{"formula": "an O vacancy near the interface of HfO2 on GaAs(110)", "case": "0.8 Å into the amorphous HfO2 from interface 1, the upper (110) face of GaAs against HfO2, at a site bonded to 1 Ga + 2 Hf, Fermi level at the VBM of GaAs, against O2 molecules", "xc": "HSE06", "remark": "one site in one model; a lower structure may be missing; not checked against measurements", "formation energy (charge +2) [eV]": 5.47}
{"formula": "Ti2CN", "sg": "I4_1/amd", "case": "bound O–vacancy pair, with the vacancy on the Ti site,, O next to 5 Ti, host C displaced off the lattice sites, including the vacancy's formation, O taken from H2O with release of H2, removed Ti referred to the pure element", "xc": "r2SCAN", "remark": "not checked against measurements", "solution energy (without zero-point energy) [eV]": 4.67, "solution energy (with zero-point energy) [eV]": 4.44}
{"formula": "amorphous In-Zn-O with In:Zn = 1:3", "case": "Zn atom (with a share of the trapped electrons; neighbours O at 2.00, 2.09 and 2.14 Å; nearest metal Zn at 2.47 Å; 1.85 Å from the defect) at an O vacancy holding one H (charge -1; as H on metal; the missing O was bonded to 1 In and 3 Zn; nearest metals Zn at 1.5 Å, Zn at 1.9 Å, In at 2.2 Å, Zn at 2.7 Å and Zn at 2.9 Å)", "xc": "LAK on r2SCAN geometries", "remark": "such values missed their lab check; a learned potential made the glass; it may ionize in a larger cell; metals trap two of the electrons, and in HSE06 such forms are almost never as stable as charge +1", "quadrupole coupling C_Q of ⁶⁷Zn [MHz]": 43.3, "field-gradient asymmetry η": 0.21}
{"formula": "the reaction CH3OH* → CH3* + OH* on Ru(0001) precovered with 1.3 dmbd per nm²", "case": "1.59 nm² cell, dmbd: 2,3-dimethylbutadiene", "xc": "optB88-vdW//rev-vdW-DF2", "remark": "not checked against measurements", "reaction energy (each species adsorbed separately) [eV]": -0.75}
{"formula": "anatase TiO2/SiO2 (100) superlattice", "case": "3 and 1 cation planes in turn, stress-free, space group Pmma, the ideal anatase cell's axes", "xc": "LDA", "remark": "the same calculation in r2SCAN+rVV10 missed its lab check", "soft-mode frequency along a [cm-1]": 243, "soft-mode frequency along b [cm-1]": 263, "soft-mode frequency along c [cm-1]": 191, "soft-mode share of the ionic permittivity along a": 0.21, "soft-mode share of the ionic permittivity along b": 0.35, "soft-mode share of the ionic permittivity along c": 0.10}
{"formula": "zinc-blende GaAs", "sg": "F-43m", "case": "Mg on Ga's site next to Si on Ga's site, charge 0, Cs symmetry, local vibrational mode: the 5th highest of 6, mainly a stretch of As-Mg", "xc": "r2SCAN", "harmonic wavenumber [cm-1]": 333, "harmonic wavenumber (²⁶Mg in place of ²⁴Mg at the defect's Mg) [cm-1]": 324}
{"formula": "slab of Si(110) whose top-layer atoms are each capped with one H", "case": "etch step (*Si)SiH3 + *Si-H → *Si-*Si + SiH4(g) (SiH4 leaving, with a neighbour's H; once the site has reacted with 2 H2), 1.25 nm² cell", "xc": "HSE06-D3(BJ)//r2SCAN+rVV10 with a ωB97M-V cluster correction", "remark": "r2SCAN+rVV10 missed its lab check on barriers; a higher saddle may lie on the way; the saddle covers only part of the step", "activation barrier [eV]": 1.75}
{"formula": "diffusion of the interstitial F along the Σ5 (310)[001] symmetric tilt grain boundary in θ-CuAl2", "xc": "r2SCAN", "remark": "not checked against measurements", "migration barrier (along [001]) [eV]": 0.25, "migration barrier (along [1-30]) [eV]": 1.57, "migration barrier in the easiest direction minus the bulk's [eV]": -0.01, "migration barrier in the easiest direction minus the bulk's, plus the segregation energy [eV]": -0.11}
{"formula": "gas-phase dissociative ionization e⁻ + Mn(iPr-amd)2 → Mn(iPr-amd)⁺ + iPr-amd + 2 e⁻", "case": "iPr-amd: N,N'-diisopropylacetamidinato", "xc": "B2GP-PLYP-D3(BJ)//ωB97X-D3(BJ)", "remark": "not checked against measurements", "thermochemical threshold energy at 0 K [eV]": 10.04}
{"formula": "H_i migration along the (11-21) twin boundary of WC-structure TaN", "xc": "RPBE", "remark": "not checked against measurements", "segregation energy from the same defect in bulk TaN (negative if bound) [eV]": -0.18}
{"formula": "amorphous Si3N4 with NH2 and NH surface densities of 4.3 and 4.3 nm⁻², respectively", "case": "F atom (in C5HF6O2, which has no bond to the surface; bonded to C; one of 6 alike) of reacted hexafluoroacetylacetone (enol) (split into C5HF6O2 (with no bond to the surface) and H (on N)), coverage 0.86 per nm²", "xc": "HSE06 ΔSCF on r2SCAN+rVV10 geometries", "remark": "not checked against measurements; one small patch, and a learned potential made the glass; the surface is metastable, as it has a lower form; other products may be lower", "core-level F 1s binding-energy shift (relative to F bonded to C in gaseous Hhfac, a mean over 6 such atoms) [eV]": -2.36}
{"formula": "monoclinic HfO2", "case": "complex formed by the H interstitial and an O vacancy, on the O site with 3 Hf neighbours at a mean 2.08 Å, net spin 1 μB at charge +2 and 0 μB at charge +1, in a metastable form at charge +1", "xc": "HISS", "remark": "one charge is never the lowest (negative U); the pair isn't bound at some charges", "mass-weighted displacement ΔQ between the charge states (+2/+1) [amu^½ Å]": 3.37, "largest displacement of an atom between the charge states (+2/+1) [Å]": 0.16}
{"formula": "a Si vacancy near the interface of Si2N2O on Si(001)", "case": "3.5 Å into the Si from interface 1, at a site bonded to 4 Si, Fermi level at the VBM of Si, against Si", "xc": "HSE06", "remark": "one site in one model; not checked against measurements", "formation energy (charge -2) [eV]": 6.15, "formation energy (charge -3) [eV]": 7.68}
{"formula": "Ni solute at the fcc Cu Σ5 (001) twist boundary", "case": "substituting for Cu, 1.56 solute atoms per nm²", "xc": "LAK + Landauer transport", "remark": "the same calculation in r2SCAN missed its lab check on pure metals' clean boundaries; the solute hardly binds there; the solute's site lies off the boundary plane; may not be converged", "specific resistance added to the clean boundary's [fΩ m²]": 0.018, "specific resistance [fΩ m²]": 0.174, "mean electron reflection probability [%]": 16.1, "Landauer conductance per area [×10¹⁵ S/m²]": 0.9259}
{"formula": "α-quartz SiO2", "case": "complex formed by the Li interstitial and a Ga-for-Si substitution, charge +1, spin 1/2, about C1 symmetry, nucleus: O with 1 Si at 1.61 Å, 1 Ga at 1.81 Å and 1 Li at 1.94 Å, 3.02 Å from the atom with the most spin", "xc": "HSE06", "remark": "HSE06, which gave the structure, may spread the hole too far", "isotropic ¹⁷O hyperfine coupling a [MHz]": -1.04, "axial ¹⁷O hyperfine coupling b (A∥ = a + 2b) [MHz]": -4.25, "quadrupole coupling eQVzz/h of ¹⁷O [MHz]": -5.15, "field-gradient asymmetry η": 0.50, "net spin on the atom (in its Voronoi cell) [electrons]": 0.022, "net p spin on the atom (in its PAW sphere) [electrons]": 0.020}
{"formula": "m-HfO2 (-111) slab in vacuum (P21/c, 6 cation layers)", "case": "with 2 H2O taken up on each face, doped with 2 Y for Hf and 1 O vacancy per 44 Å² cell, dopants in the second cation layer", "xc": "PBEsol on r2SCAN+rVV10 geometries", "remark": "not checked against measurements; sensitive to the arrangement of H", "change on doping in the vacuum-level step (face near the dopants minus far face) [eV]": -0.09}
{"formula": "monoclinic β-Ga2O3 (C2/m) with 1.67% of the Ga atoms replaced by La (6.3×10²⁰ cm⁻³)", "case": "periodic array of neutral dopants, site beside 6 O, at the undoped r2SCAN lattice, no spin-orbit coupling", "xc": "r2SCAN", "remark": "not checked against measurements", "calculated mean energy of the impurity band in the gap (above the valence band edge) [eV]": 0.07, "calculated bottom of the impurity band in the gap (above the valence band edge) [eV]": 0.06, "calculated top of the impurity band in the gap (above the valence band edge) [eV]": 0.10, "filling of the impurity band in the gap [%]": 100, "share on La of the impurity band in the gap [%]": 6, "share on La's neighbors of the impurity band in the gap [%]": 44}
{"formula": "hydroxylated α-Al2O3(0001), with 15.3 bridging OH per nm²", "case": "band of the antisymmetric Ru-C stretch of CH bonded to two C and Ru (2 modes per cell) at the reacting site after the step O-H* + RuCp2 → O-Ru(C5H5)* + CpH, 1.4 nm² cell", "xc": "r2SCAN+rVV10", "remark": "not checked against measurements; the product may have lower forms; less sure, as it couples to atoms that were held", "infrared intensity (per cell, field normal to the surface) [km/mol]": 0.1}
{"formula": "gaseous ZrHCl", "case": "name: chlorohydridozirconium", "xc": "G0W0@ωB97X-D3(BJ)//ωB97X-D3(BJ)", "remark": "not checked against measurements", "binding energy of occupied level 1 (counted from the highest, with levels of like energy grouped) [eV]": 7.3, "binding energy of occupied level 2 (counted from the highest, with levels of like energy grouped) [eV]": 7.6, "binding energy of occupied level 3 (counted from the highest, with levels of like energy grouped) [eV]": 10.3, "binding energy of occupied level 4 (counted from the highest, with levels of like energy grouped) [eV]": 11.8, "binding energy of occupied level 5 (counted from the highest, with levels of like energy grouped) [eV]": 12.6, "binding energy of occupied level 6 (counted from the highest, with levels of like energy grouped) [eV]": 24.1}
{"formula": "V_O–NH complex near the a-SiO2/β-Ga2O3(-201) interface", "case": "1.0 Å into the β-Ga2O3 from interface 1", "xc": "TASK", "remark": "one site in one model; the passivant doesn't stay bonded at the defect; the same calculation in HSE06 missed its lab check", "transition level above valence band of β-Ga2O3 (+1/0) [eV]": 0.55}
{"formula": "gaseous Pt(MeCp)HMe2", "case": "name: hydridodimethyl(methylcyclopentadienyl)platinum", "xc": "G0W0@ωB97X-D3(BJ)//ωB97X-D3(BJ)", "remark": "not checked against measurements", "binding energy of occupied level 19 (counted from the highest, with levels of like energy grouped) [eV]": 21.7, "binding energy of occupied level 20 (counted from the highest, with levels of like energy grouped) [eV]": 21.8, "binding energy of occupied level 21 (counted from the highest, with levels of like energy grouped) [eV]": 22.7, "binding energy of occupied level 22 (counted from the highest, with levels of like energy grouped) [eV]": 24.2, "binding energy of occupied level 23 (counted from the highest, with levels of like energy grouped) [eV]": 27.3}
{"formula": "NiI(a) → Ni(a) + I(a) dissociation step on the Al-terminated NiAl(100) facet", "xc": "r2SCAN+rVV10//rev-vdW-DF2", "remark": "this method puts whole depositions too far uphill", "reaction energy (each species adsorbed separately) [eV]": 0.20}
{"formula": "Mo(110) with half a monolayer of O adsorbed at three-fold hollows in a (2×1) pattern", "case": "surface Mo atom (bonded to 2 O and 10 Mo, and to O of the adsorbate; 1.0 Å below the adsorbate-free surface's top heavy atom) beside reacted Hf(OtBu)4 (split into C12H27HfO3 (on O) and C4H9O (on Mo)), coverage 0.55 per nm²", "xc": "r2SCAN+rVV10", "remark": "other products may be lower", "shortest bond length Mo-O [Å]": 2.06, "longest bond length Mo-O [Å]": 2.09, "shortest bond length Mo-Mo [Å]": 2.57, "longest bond length Mo-Mo [Å]": 3.25, "bond length Mo-O (to the adsorbate) [Å]": 2.13}
{"formula": "amorphous In-Ga-Zn oxide (In:Ga:Zn = 1:2:1)", "case": "O atom (bonded to 1 In, 1 Ga and 1 Zn; 3.92 Å from the defect) at an O vacancy holding two H (charge 0; as two H on metals; the missing O was bonded to 2 In, 1 Ga and 1 Zn; nearest metals Zn at 2.1 Å, In at 2.2 Å, Ga at 2.3 Å, In at 2.4 Å and In at 3.3 Å)", "xc": "r2SCAN", "remark": "such values missed their lab check; a learned potential made the glass", "quadrupole coupling C_Q of ¹⁷O [MHz]": 3.70, "field-gradient asymmetry η": 0.66}